Simulation summary

| Compound | System | Theory | Remark | Result |
|---|---|---|---|---|
| In-Ga-Zn oxide (amorphous, 5:1:6 metal atomic ratio) | O atom (bonded to 4 In; 2.81 Å from the defect) at an O vacancy holding one H (charge -1; as H on metal; the missing O was bonded to 2 In and 2 Zn; nearest metals Zn at 1.8 Å, In at 2.0 Å, Zn at 2.3 Å, In at 2.7 Å and In at 3.7 Å) | LAK on r²SCAN geometries | such values missed their lab check; a learned potential made the glass; it may ionize in a larger cell; metals trap two of the electrons, and in HSE06 such forms are almost never as stable as charge +1 | ¹⁷O NMR quadrupolar coupling parameter C_Q 4.25 MHz |
| amorphous InZnO_x (In/Zn = 1/3) | O atom (bonded to 4 Zn at 1.87 to 2.40 Å), non-defective cell, melt-quench realization 4 | HSE06 on r²SCAN geometries | such values missed their lab check; a learned potential made the glass; the sign means little, as η is near 1 | ¹⁷O NMR quadrupolar coupling parameter C_Q -2.77 MHz |
| amorphous InGaZnO4 | O atom (bonded to 2 In and 1 Ga; 3.48 Å from the defect) at an O vacancy holding one H (charge -1; as H on metal; the missing O was bonded to 2 Ga and 1 Zn; nearest metals In at 2.0 Å, In at 2.1 Å, In at 2.4 Å, Ga at 2.8 Å and Ga at 3.5 Å) | r2SCAN | such values missed their lab check; a learned potential made the glass; it may ionize in a larger cell; metals trap two of the electrons, and in HSE06 such forms are almost never as stable as charge +1 | ¹⁷O NMR quadrupolar coupling parameter C_Q 4.98 MHz; electric-field-gradient (EFG) asymmetry η 0.10 |
| amorphous InZnO_x (In/Zn = 2/1) | O atom (bonded to 3 In and 1 Zn; 2.79 Å from the defect) at interstitial H (charge +1; as a hydroxyl; nearest metals In at 2.6 Å, Zn at 2.6 Å, In at 2.7 Å, In at 3.1 Å and In at 3.2 Å) | r2SCAN | such values missed their lab check; a learned potential made the glass; includes a lasting rearrangement of the glass | ¹⁷O NMR quadrupolar coupling parameter C_Q -3.70 MHz; electric-field-gradient (EFG) asymmetry η 0.76 |
| In-Ga-Zn oxide (amorphous, 1:2:1 metal atomic ratio) | O atom (bonded to 3 Ga; 2.93 Å from the defect) at an O vacancy (charge 0; the missing O was bonded to 1 In and 2 Ga; nearest metals Ga at 1.4 Å, In at 1.7 Å, Ga at 2.9 Å, Zn at 3.3 Å and Ga at 3.4 Å) | HSE06 on r²SCAN geometries | such values missed their lab check; a learned potential made the glass | ¹⁷O NMR quadrupolar coupling parameter C_Q 3.66 MHz |
| In-Ga-Zn oxide (amorphous, 3:2:1 metal atomic ratio) | O atom (bonded to 3 In and 1 Ga at 1.81 to 2.61 Å), non-defective cell, melt-quench realization 1 | HSE06 on r²SCAN geometries | such values missed their lab check; a learned potential made the glass | ¹⁷O NMR quadrupolar coupling parameter C_Q -3.21 MHz |
| In-Ga-Zn oxide (amorphous, 3:1:1 metal atomic ratio) | O atom (neighbours Ga at 1.84 Å (which has 5 O), Zn at 1.97 Å (5 O), In at 2.17 Å (6 O), In at 2.20 Å (4 O); 3.68 Å from the defect) at an O vacancy holding one H (charge -1; as H on metal; the missing O was bonded to 3 In; nearest metals In at 1.8 Å, In at 1.9 Å, In at 2.1 Å, Ga at 3.5 Å and In at 3.7 Å) | r2SCAN | such values missed their lab check; a learned potential made the glass; it may ionize in a larger cell; metals trap two of the electrons, and in HSE06 such forms are almost never as stable as charge +1 | ¹⁷O NMR quadrupolar coupling parameter C_Q -1.90 MHz; electric-field-gradient (EFG) asymmetry η 0.70 |
| amorphous InZnO_x (In/Zn = 1/5) | O atom (bonded to 1 In and 3 Zn; 3.04 Å from the defect) at an O vacancy holding one H (charge -1; as H on metal; the missing O was bonded to 1 In and 3 Zn; nearest metals Zn at 1.8 Å, Zn at 2.2 Å, In at 2.3 Å, Zn at 2.5 Å and Zn at 3.1 Å) | r2SCAN | such values missed their lab check; a learned potential made the glass; it may ionize in a larger cell; metals trap two of the electrons, and in HSE06 such forms are almost never as stable as charge +1 | ¹⁷O NMR quadrupolar coupling parameter C_Q -2.63 MHz; electric-field-gradient (EFG) asymmetry η 0.66 |